r2SCAN+rVV10 run on IBr2Cl (space group P2_1/m, #11) finished: highest Γ-point phonon frequency without LO–TO splitting = 246 cm-1, dominant Raman peak position (150–450 cm⁻¹ window) = 202 cm-1, differential Raman cross-section per unit volume of the most intense peak between 150 and 450 cm⁻¹ = 8780.0 10⁻⁹ per cm and steradian, total Raman dS/dΩ (non-LO modes, 150–450 cm⁻¹) = 19355.2 10⁻⁹ per cm and steradian, area of the most intense Raman band in the 150–450 cm⁻¹ range as a percentage of the full-spectrum area = 36 %
r2SCAN run on Li4PdH4 (space group I4/mmm, #139) finished: r2SCAN square-wire resistivity ρ (w = 8 nm, T = 300 K) = 36.6 uOhm cm
r2SCAN run on Na5NpO6 (space group C2/m, #12) (remark: without LO-TO splitting) finished: highest optical phonon frequency at Γ = 685 cm-1
r2SCAN, averaged at 300 K run on magnesium bromide (space group P-3m1, #164) finished: average effective mass of holes = 1.24 m₀
r2SCAN+rVV10 run on KHf3Bi5 (space group R3m, #160) finished: magnetic moment per atom = 0.00 μB/atom
r2SCAN run on Nb3SnBP (space group R3m, #160) finished: density = 7.46 g/cm3, D(EF) = 0.46 per eV per atom
r2SCAN+rVV10 run on InAlSiS4 (space group I222, #23) finished: density = 2.85 g/cm3, ΔE vs. competing phases = 25 meV atom⁻¹, cohesive energy per atom = 4.23 eV/atom
HSE06 with spin-orbit coupling run on CsK2As7P4 (space group P1, #1) finished: calculated band-gap energy = 2.22 eV